DFT results

Formula; Space group; Case; Theory; Remark; Result
ZrSrTe3; No. 194; -; DFT (PBEsol); doubtful; DOS within ~0.2 eV of EF 0.432 states/eV per atom
ScY2NaS4; No. 12; under uniaxial strain of -1.5% in the [010] direction; r2SCAN meta-GGA; doubtful: the average over energy may be far from the value at the Fermi level itself, and can even change the other way; DOS within ~0.2 eV of EF 0.340 states/eV per atom
MoP; I41md; on the lattice of TaP; DFT (PBE); -; "DOS within ~0.2 eV of EF 0.655 states/eV per atom; average vF 3.775 10⁵ m/s"
Sn4Ni3Pd; No. 6; +3% equibiaxial strain in (100); DFT (PBEsol); -; "DOS within ~0.2 eV of EF 0.366 states/eV per atom; half-trace of the in-plane stress tensor (compression negative) 0.551 GPa"
Ni6Ge2P; No. 189; at 2 GPa; r2SCAN meta-GGA; -; DOS within ~0.2 eV of EF 0.215 states/eV per atom
TaZrSiGe; No. 25; -1% equibiaxial strain in (010); DFT (PBE); -; DOS within ~0.2 eV of EF 0.418 states/eV per atom
SnNb3S8; -; isolated sheet; DFT-LDA; -; DOS within ~0.2 eV of EF 0.478 states/eV per atom
MAB phase AlMo2B2; -; -; DFT (PBE); -; DOS within ~0.2 eV of EF 0.387 states/eV per atom
ReMoS2Se2; -; isolated sheet; DFT-LDA; -; DOS within ~0.2 eV of EF 0.474 states/eV per atom
Ni2LuB2C; No. 139; at 6 GPa; optB86b-vdW; -; DOS within ~0.2 eV of EF 0.481 states/eV per atom
Nb4TaN5; P-6m2; -1% uniaxial strain along [0001]; DFT (PBEsol); -; "DOS within ~0.2 eV of EF 0.109 states/eV per atom; strain energy 2.719 meV atom⁻¹; stress along the uniaxial loading direction (positive for tension) -7.830 GPa"
Zr2Si; No. 140; -; DFT (PBEsol); -; DOS within ~0.2 eV of EF 0.548 states/eV per atom
ZrRu2CaO6; No. 155; -; DFT-LDA; -; "DOS within ~0.2 eV of EF 0.746 states/eV per atom; largest local spin magnetic moment μ_spin 0.000 Bohr magnetons"
RhBaSrO4; No. 107; -; DFT (PBE); doubtful; "DOS within ~0.2 eV of EF 0.501 states/eV per atom; spin polarization near EF -36.17 %; largest local spin magnetic moment μ_spin 0.571 Bohr magnetons"
ordered Ta0.5Nb0.5C; No. 187; -2.4% (0001) biaxial strain, out-of-plane dimension fixed; PW91; -; "DOS within ~0.2 eV of EF 0.771 states/eV per atom; average vF 3.563 10⁵ m/s; strain energy 29.77 meV atom⁻¹; half-trace of the in-plane stress tensor (compression negative) -17.40 GPa"
AgInF2Cl2; No. 99; at 1 GPa; LDA (VWN); -; DOS within ~0.2 eV of EF 0.191 states/eV per atom
Ba3AsBi; No. 194; -; PBE+D3(BJ); doubtful; DOS within ~0.2 eV of EF 0.039 states/eV per atom
VLaO3; No. 221; -; TPSS; not the ground state; DOS within ~0.2 eV of EF 0.629 states/eV per atom
PdIn; Pm-3m; at 3 GPa; DFT (PBE); -; "DOS within ~0.2 eV of EF 0.369 states/eV per atom; average vF 9.581 10⁵ m/s"
SnWTe4; P2/m; -; r2SCAN+rVV10; -; DOS within ~0.2 eV of EF 0.463 states/eV per atom
Ni2MnGe2; No. 63; -; DFT-LDA; doubtful; DOS within ~0.2 eV of EF 1.417 states/eV per atom
B2 FeCo; Pm-3m; -; DFT (PBE); doubtful; "DOS within ~0.2 eV of EF 0.719 states/eV per atom; average vF 3.431 10⁵ m/s"
ZnPbTe2; No. 166; -; SCAN; -; "DOS within ~0.2 eV of EF 0.167 states/eV per atom; average vF 6.259 10⁵ m/s"
ScTaN2; P63/mmc; -; DFT (PBEsol); -; DOS within ~0.2 eV of EF 0.018 states/eV per atom
BaPd2P2; P4/mmm; at 2 GPa; DFT (PBEsol); -; DOS within ~0.2 eV of EF 0.335 states/eV per atom
HfTa2NbC4; Cmmm; -1.5% uniaxial strain along [100]; DFT (PBEsol); -; DOS within ~0.2 eV of EF 0.318 states/eV per atom
ordered Si0.5Ge0.2Sn0.3; No. 160; -4.5% equibiaxial strain in (0001); DFT (PBE); -; DOS within ~0.2 eV of EF 0.293 states/eV per atom
C15 Zn2Mg; No. 227; -; DFT-LDA; -; DOS within ~0.2 eV of EF 0.214 states/eV per atom
In2SbBi; P4mm; -; r2SCAN+D3(BJ); -; "DOS within ~0.2 eV of EF 0.222 states/eV per atom; average vF 7.013 10⁵ m/s"
CrN; No. 187; +3.38% shear, axes [1-100] and [11-20]; rev-vdW-DF2; -; "DOS within ~0.2 eV of EF 0.697 states/eV per atom; average vF 3.303 10⁵ m/s; strain energy 7.322 meV atom⁻¹; shearing stress (τ) 8.691 GPa"
Al2CuTa; No. 139; +1.12% shear, axes [100] and [001]; optB86b-vdW; -; "DOS within ~0.2 eV of EF 1.092 states/eV per atom; average vF 2.735 10⁵ m/s; strain energy 0.419 meV atom⁻¹; shearing stress (τ) 0.794 GPa"
3R-NbS2; -; +1.5% shear, axes [0001] and [11-20]; vdW-DF-cx; -; "DOS within ~0.2 eV of EF 0.861 states/eV per atom; average vF 2.513 10⁵ m/s"